Simulation summary

We ran PET-OMAD-S (machine-learned potential) on AgAuSe [Fddd] and found that its formation energy is 0.0 eV/atom.
When PtCoGeSi [Pmc21] is calculated with DFT (PBEsol), the formation energy is -0.5 eV/atom.
We ran DFT (PBE) on Fe2Pt3Pd3 [P-4m2] and found that its formation energy is -0.2 eV/atom.
We ran MACE-MPA-0 (machine-learned potential) on ScAlCO [P63mc] and found that its formation energy is -1.8 eV/atom.
We ran r2SCAN+rVV10 on Pd2CuSn [Pmm2] (remark: doubtful: it includes the strain energy of another functional's geometry) and found that its formation energy is -0.4 eV/atom.
When HfSiC2 [R3m] is calculated with TPSS, the formation energy is -0.1 eV/atom.
When InGaNSb [Pmm2] is calculated with DFT (PBEsol) (remark: doubtful: it includes the strain energy of another functional's geometry), the formation energy is 0.1 eV/atom.
When AgMnSi [F-43m] is calculated with SevenNet-l3i5 (machine-learned potential), the formation energy is 0.3 eV/atom.
We ran PET-OMAD-S (machine-learned potential) on SnGe [R-3m] and found that its formation energy is 0.1 eV/atom.
When TiSn3S8 [R-3m] is calculated with DFT (PBE) (remark: doubtful: it includes the strain energy of another functional's geometry), the formation energy is -0.5 eV/atom.
When TaVCN [P4/mmm] is calculated with DFT (PBEsol), the formation energy is -0.9 eV/atom.
We ran r2SCAN+D4 on AgF2 [P42/mnm] (remark: doubtful: it includes the strain energy of another functional's geometry) and found that its formation energy is -1.3 eV/atom. In the lab, AgF2 (Pbca) shows a formation enthalpy of -86 kcal/mol (298 K).
When LaYAl2O6 [P4/mmm] is calculated with DFT (PBE), the formation energy is -3.3 eV/atom.
We ran rSCAN on Mg2CdZn2O5 [R3m] (remark: doubtful: it includes the strain energy of another functional's geometry) and found that its formation energy is -2.0 eV/atom.
When YLuH6O6 [P-6] is calculated with MACE-MPA-0 (machine-learned potential), the formation energy is -2.1 eV/atom.
We ran DFT (PBE) on B2NP [Cm] (remark: doubtful: it includes the strain energy of another functional's geometry) and found that its formation energy is -0.3 eV/atom.
When ZrW3Si4 [Pmm2] is calculated with revPBE (remark: doubtful: it includes the strain energy of another functional's geometry), the formation energy is -0.1 eV/atom.
We ran optB88-vdW on Au4N3Cl3 [C2] (remark: doubtful: it includes the strain energy of another functional's geometry) and found that its formation energy is 0.7 eV/atom.
We ran revPBE on La2TiScO6 [P4/mmm] (remark: doubtful: it includes the strain energy of another functional's geometry) and found that its formation energy is -3.3 eV/atom.
We ran MACE-MPA-0 (machine-learned potential) on Pd3PtGe2Si2 [Pm] and found that its formation energy is -0.5 eV/atom.
We ran DFT (PBEsol) on Cr2SbTe [P-6m2] and found that its formation energy is 0.1 eV/atom.
When GaAlNAs [Pmm2] is calculated with revPBE (remark: doubtful: it includes the strain energy of another functional's geometry), the formation energy is -0.3 eV/atom.
We ran PW91 on CdHg4Se5 [I-4m2] and found that its formation energy is -0.4 eV/atom.
We ran DFT-LDA on Hg2SeTe [C2/m] (remark: doubtful: it includes the strain energy of another functional's geometry) and found that its formation energy is 0.0 eV/atom.